Within DFT-PBEsol, Sb2Ga3As5 in #44 is found to have a m_h* (harmonic average over directions) of 0.262 m0.

Within HSE06+D3, Al2InGaSe2S2 in Cm (Cm order with 67% unlike pairs) is found to have an E − E(Cm order, 0% unlike pairs) of -8.122 meV per atom.

Within PET-MAD-S 1.6 (machine-learned potential), Na2TiN2 in #164 (fixed Cu2TiN2 cell) (remark: doubtful: the result may have an error that comes from the set-up or the analysis) is found to have a C44 of 63.79 GPa.

Within AM05, Ta3NbW2Ag2 in #25 is found to have a density of states N(E) averaged over approximately E_F ± 0.2 eV of 0.840 states/eV per atom.

Hg3Cd2Se5 in #166 was studied in DFT-PBEsol, where its V/N equals 22.8 Å^3/atom.

Al2AsSb in #160 was studied in DFT-HSE06, where its calculated minimum direct energy gap equals 1.336 eV.

Within BEEF-vdW, Cd2STe in R3m (R3m order with 38% unlike pairs) is found to have a V/N of 31.7 Å^3/atom.

LiNaBi2Te4 in P2/m was studied in WC, where its calculated minimum direct energy gap equals 1.175 eV.

InGa3Sb2As2 in #160 (at p = 8 GPa) was studied in optPBE-vdW, where its V/N equals 25.3 Å^3/atom.

Within SevenNet-l3i5+D3(BJ) (machine-learned potential), BiSeI in P21/m is found to have an incompressibility of 19 GPa.

Within DFT-PBEsol, Mg4Sn3GeAs8 in P1 (+1% uniaxial strain along [001]) is found to have a V/N of 26.9 Å^3/atom.

Sr2CaSe3 in #63 (+3.38% shear deformation between [001] and [010]) was studied in DFT-r2SCAN, where its m_h* (harmonic average over directions) equals 0.403 m0, its strain energy equals 2.397 meV per atom and its tangential stress equals 0.764 GPa.